Simulation summary

When the reaction O-SiH(NMe2)2* → O-SiH(NMeCH2)* + HNMe2 (hydrogen transfer between ligands; following O-H* + SiH(NMe2)3 → O-SiH(NMe2)2* + HNMe2; the grafted Si is bonded to one O of the surface) on amorphous SiO2 with 4.1 OH per nm² (1.45 nm² cell) is calculated with HSE06-D3(BJ)//r2SCAN+rVV10 (remark: not checked against measurements; one patch of a glass that a learned potential made), the activation barrier is 2.57 eV.
When the reaction Si-H* + SiH2I2 → Si-SiH2I* + HI on H-terminated Si(100)-(2×1), one H per surface dimer atom (slab cell with a surface area of 1.18 nm²) is calculated with rev-vdW-DF2//r2SCAN+rVV10 (remark: r2SCAN+rVV10 missed its lab check on barriers; other bonds change too; the saddle may be that of another motion), the activation barrier (from the adsorbed state) is 1.46 eV, the transition-state energy (relative to the separated reactants) is 1.08 eV and the largest barrier from a minimum on the path itself is 1.63 eV.